DFT results

## LiRaSF in P4/nmm, gap: HSE06
the Bethe-Salpeter equation (on r²SCAN's bands, from HSE06's gap) results
optical gap (first bright exciton, based on the HSE06 fundamental gap): 4.28 eV